Calculated properties

formula, symmetry, system, functional, remark, result
interstitial H near the interface of amorphous SiO2 on β-Ga2O3(-201), -, "1.5 Å into the amorphous SiO2 from interface 2, bonded to 1 O at charge +1, bonded to 1 Ga at charge -1", DFT-HSE06, "one site in one model; one charge is only metastable; the H stays a proton, with its electrons on the stack's own atoms; this method missed its lab check", defect transition energy (+1/0) measured upward from the top of the β-Ga2O3 valence band 4.57 eV; transition level below conduction band of β-Ga2O3 (+1/0) -0.38 eV; +1/0 trap level above the valence band edge of amorphous SiO2 4.97 eV; E_CBM(a-SiO2) − ε(+1/0) 2.50 eV
wurtzite AlN, P63mc, "chromium substituting for aluminum, total spin moment of 3 μB in the 0 charge state and 4 μB in the -1 charge state", HISS + one-dimensional multiphonon theory with HSE06 coupling, "such values missed their lab check badly, and real capture can be far faster", "electron capture cross-section σn at 300 K via direct multiphonon emission, defect charge q = 0 before capture 5.5e-23 cm²"
reaction Cu(hfac)(cod)(g) + 1/2 H2(g) → Cu(s) + Hhfac(g) + cod(g), -, "Hhfac: hexafluoroacetylacetone (enol), cod: 1,5-cyclooctadiene, hfac: hexafluoroacetylacetonate", rev-vdW-DF2, "this method missed its lab check, putting depositions too far uphill", "electronic energy change of the reaction, ΔE -0.02 eV; Gibbs reaction energy at 200 °C, all gases at 1 bar each -0.49 eV; Gibbs reaction energy at 300 °C, all gases at 1 bar each -0.60 eV; Gibbs reaction energy at 400 °C, all gases at 1 bar each -0.70 eV"
a-GaZnO (Ga:Zn = 1:2), -, "O atom (bonded to 1 Ga and 2 Zn at 1.82 to 1.96 Å) (the lower in coupling of 2 such), quenched structure 5, no defects", r²SCAN with semicore states, such values missed their lab check; a learned potential made the glass, oxygen-17 quadrupolar coupling C_Q 4.82 MHz